AgPS3 in C2/m / PBE+D3(BJ) (remark: doubtful) / hole mass (harmonic mean over directions) 0.968 m_e
MgSr in Cmmm / DFT-LDA / calculated band gap 0.00 eV